Q: What does DFT-r2SCAN give for a Ga atom (neighbours O at 1.80, 1.80, 1.86 and 1.97 Å; nearest metal Zn at 2.96 Å; 2.42 Å from the defect) at interstitial H (charge +1; as a hydroxyl; nearest metals Ga at 2.4 Å, In at 2.6 Å, Zn at 2.8 Å, Ga at 3.2 Å and Zn at 3.3 Å) in low-density a-InGaZnO4 model with ρ = 4.75 g·cm⁻³ (remark: such values missed their lab check; a learned potential made the glass)?
A: The quadrupole coupling C_Q of ⁷¹Ga is 27.1 MHz and the field-gradient asymmetry η is 0.42.